Crystal  Symmetry  System  Method  Remark  Energy barrier [eV]
lutetium monosilicide  Cmcm  vacancy-mediated Lu self-diffusion jump, d = 3.75 Å, Δ(x, y, z) = (0, 0, -1) in fractional coordinates  DFT-PBEsol  not checked against measurements  3.39
elemental tantalum  Im-3m  Cu solute–vacancy exchange jump into a neighboring Ta site, d = 2.86 Å, Δ(x, y, z) = (0.5, 0.5, 0.5) in fractional coordinates  DFT (r2SCAN)  not checked against measurements  0.78
aluminium  Fm-3m  W solute–vacancy exchange jump into a neighboring Al site, d = 2.83 Å, Δ(x, y, z) = (0, 0.5, 0.5) in fractional coordinates  RPBE  not checked against measurements  2.06
scandium monosilicide  Cmcm  vacancy-mediated Sc self-diffusion jump, d = 3.49 Å, Δ(x, y, z) = (-0.5, -0.22, -0.5) in fractional coordinates  DFT-PBEsol  not checked against measurements  2.25
elemental ruthenium  P6₃/mmc  Mo solute–vacancy exchange jump into a neighboring Ru site, d = 2.7 Å, Δ(x, y, z) = (1, 1, 0) in fractional coordinates  DFT (r2SCAN)  not checked against measurements  1.94
calcium monosilicide  Cmcm  vacancy-mediated Si self-diffusion jump, d = 3.9 Å, Δ(x, y, z) = (0, 0, -1) in fractional coordinates  DFT (r2SCAN)  not checked against measurements  2.17
titanium monosilicide  Pnma  vacancy-mediated Ti self-diffusion jump, d = 3.19 Å, Δ(x, y, z) = (-0.35, 0.5, 0.26) in fractional coordinates  DFT-PBEsol  not checked against measurements  3.07
Mo  Im-3m  jump of one solute Rh atom into a neighboring Mo vacancy, 2.73 Å jump with fractional vector 0.5, 0.5, 0.5  DFT-PBEsol  not checked against measurements  0.87
wolfram  Im-3m  Cr solute–vacancy exchange jump into a neighboring W site, d = 2.74 Å, Δ(x, y, z) = (0.5, 0.5, 0.5) in fractional coordinates  DFT (r2SCAN)  not checked against measurements  1.35
elemental rhodium  Fm-3m  Sb solute–vacancy exchange jump into a neighboring Rh site, d = 2.69 Å, Δ(x, y, z) = (0, 0.5, 0.5) in fractional coordinates  DFT-PBEsol  not checked against measurements  0.87
titanium disilicide  Cmcm  vacancy-mediated Ti self-diffusion jump, d = 3.31 Å, Δ(x, y, z) = (0, -0.21, 0.5) in fractional coordinates  DFT (r2SCAN)  not checked against measurements  5.03